Simulation summary

| formula | symmetry | method | bulk modulus [GPa] |
|---|---|---|---|
| HfNbAu | No. 129 | PBEsol | 167 |